Calculated properties

Ta4InC2P in P-6m2, #187 / DFT-PBEsol / N(E) within ~0.4 eV of E_F 0.364 states/eV per atom
PtAg5 in P4/mmm, #123, neutral Vac_Ag (site 2 of 3), supercell size: 24 atoms / DFT-PBEsol / N(E) within ~0.4 eV of E_F 0.394 states/eV per atom
FeCo3 in Pm-3m / DFT-PBEsol / N(E) within ~0.4 eV of E_F 1.206 states/eV per atom / spin polarization ratio near the Fermi energy -36.40 % / largest atomic spin magnetic moment 2.572 μB
LaNiO2 in P4/mmm, #123, Ba_La, sublattice concentration 1/8 / DFT-PBEsol / N(E) within ~0.4 eV of E_F 0.302 states/eV per atom / spin polarization ratio near the Fermi energy -10.69 %
Th3P4-type Np3As4 / MS-PBEl / N(E) within ~0.4 eV of E_F 1.958 states/eV per atom / spin polarization ratio near the Fermi energy 87.38 % / largest atomic spin magnetic moment 3.140 μB [lab value: ordered moment 1.74 μB (Th3P4 type, for Np)]
Y5Sc3 in P4mm, #99, neutral Sc_Y (site 2 of 4), supercell size: 32 atoms / DFT (r2SCAN) / N(E) within ~0.4 eV of E_F 1.746 states/eV per atom
MgAg2Sn in P4/mmm, #123, Al_Sn, sublattice concentration 1/8 / DFT-PBEsol / N(E) within ~0.4 eV of E_F 0.295 states/eV per atom
MgNiSi3 in C2/m, #12, Co_Ni, sublattice concentration 1/10 / hybrid DFT (HSE06) / N(E) within ~0.4 eV of E_F 0.199 states/eV per atom